First-principles data

Compound & Symmetry & Case & Method & Remark & ΔH_f [eV per atom] \\
\hline
LaYNi₂C₄ & Pmm2, orthorhombic & superlattice with 1/1 periodicity & DFT (PBE) & - & -0.35 \\
PdAu & P6̄m2, hexagonal & - & AM05 & doubtful: it includes the strain energy of another functional's geometry & 0.00 \\
WMoCo6 & P-6m2 & - & revPBE & doubtful: it includes the strain energy of another functional's geometry & -0.05 \\
ordered YHf₀.₅Ti₀.₅C₄ & Pmmm, orthorhombic & superlattice with 1/1 periodicity & MS2 & doubtful: it includes the strain energy of another functional's geometry & 0.23 \\
Ag₂Cu₂NiPdSn₂ & Pm, monoclinic & superlattice with 1/1 periodicity & DFT (PBE) & doubtful: it includes the strain energy of another functional's geometry & -0.03 \\
Hf3Zr3C2N2 & R3 & 1 + 1 superlattice & DFT (PBEsol) & - & -1.16 \\
InGaSb2 & P3m1 & 4 + 4 superlattice & PET-OMat-S (machine-learned potential) & - & -0.10 \\
ZrTi₂VSi₂Ge₂ & Pmmm, orthorhombic & superlattice with 2/2 periodicity & r²SCAN+rVV10 & doubtful: it includes the strain energy of another functional's geometry & -0.43 \\
HfZr2MoN4 & Cm & - & SCAN & doubtful: it includes the strain energy of another functional's geometry & -1.31 \\
InBPSb & P3m1, trigonal & - & DFT-LDA & - & 0.14 \\
vacancy-ordered double perovskite cesium hexachlorostannate(IV) & Fm3̄m, cubic & - & PET-MAD-S 1.6 (machine-learned potential) & - & -1.81 \\
LiCuClBr & Pm, monoclinic & superlattice with 1/1 periodicity & rSCAN & doubtful: it includes the strain energy of another functional's geometry & -1.22 \\